First-principles data

PBEsol0 gives orthorhombic GaIn4Sb4As (Imm2) (remark: doubtful: it includes the strain energy of another functional's geometry) a ΔH_mix relative to In4GaAs5 (Imm2) and In4GaSb5 (Imm2) of 22.85 meV/atom.